DFT results

B2Al4AsSb5 in P3m1 by TPSS -> volume 24.9 Å³ per atom